First-principles data

Task: estimate the RPBE-D3//r2SCAN+rVV10 result for NH2 on Si(100)-(2×1) where every dimer carries one OH on one atom and one H on the other, the OH always on the same side of the row (coverage 0.85 per nm², reacted: its N on 2 Si, inserted into a surface bond, and in the surface 1 Si-Si bond opened) (remark: not checked against measurements; electrons probably enter the slab's conduction band, so it's sensitive to the cell and method; other products may be lower).
Answer: reactive adsorption energy from the gas (negative if exothermic) -2.19 eV

Task: estimate the ωB97M-V//r2SCAN+rVV10 result for HF adsorbed on amorphous HfO2 with 6.7 F per nm² (coverage 0.84 per nm², reacted: split into F (on Hf) and H (on O), 1 F-H bond opened) (remark: not checked against measurements; one small patch, and a learned potential made the glass; the surface is metastable, as it has a lower form; other products may be lower).
Answer: reactive adsorption energy from the gas (negative if exothermic) -1.47 eV

Q: What does ωB97M-V//r2SCAN+rVV10 give for atomic O adsorbed on α-cristobalite SiO2(101) with 4.9 Si-CH3 per nm² (coverage 0.61 per nm², reacted: CH3O (with CH3 from the surface, on Si)) (remark: not checked against measurements; other products may be lower)?
A: The reactive adsorption energy from the gas (negative if exothermic) is -5.35 eV.